Calculated properties

r2SCAN gives the recoil ejection of SiCl3 from the surface of HCl-modified H-Si(111) (originally one H on each top Si, 3.5 HCl/nm² added) (SiCl3 with 1 Si-Si bond to the surface given a translational kick straight out along the normal, its Si starting 1.10 Å under the highest atom, in a 1.15 nm² cell at 0 K) (remark: this method missed its lab check on differences between elements' cohesive energies) a frozen-geometry removal energy E_rem of neutral SiCl3 of 2.79 eV.